formula & space group & system & method & result \\
\hline
CuO & - & 2D slab, with the lattice vectors of SnO & r2SCAN+D3(BJ) & density of states within about 0.2 eV of the Fermi energy 1.137 states/eV per atom \\
TiSn2SiO8 & Cmm2 & - & PBEsol & directional harmonic mean hole mass ⟨1/m$_h$*⟩⁻¹ 1.561 m_0 \\
Hf$_2$ZrS$_2$Se$_4$ & Cm & - & PBE0@PBE & theoretical electronic band gap 2.04 eV \\
MgCdSn2O6 & R3 & -1% biaxial strain in the (0001) plane & PBEsol & atomic volume 12.0 Å³/atom \\
Co$_2$Zn$_2$Ta$_2$O$_9$ & P$\bar{3}$c1 & - & PBE+U & a 5.222 angstrom; lattice constant c 14.31 angstrom \\
Al2PAs & P-4m2 & +1% uniaxial strain along [110] & MACE-MPA-0 (machine-learned potential) & atomic volume 22.0 Å³/atom \\
La2Ag4MgIn & P4/mmm & - & PET-MAD-S 1.6 (machine-learned potential) & second-order elastic constant C$_{44}$ 4.91 GPa; Poisson's ratio from the Hill-averaged bulk and shear moduli 0.454; longitudinal acoustic velocity (polycrystalline average) 3.026 km/s; S-wave velocity of the polycrystalline material 0.877 km/s; Debye temperature Θ$_D$ from the average sound velocity 104.0 K \\
ordered Ta$_{0.125}$Nb$_{0.875}$P & Fmm2 & - & MACE-MPA-0 (machine-learned potential) & E$_{form}$ -0.99 eV per atom \\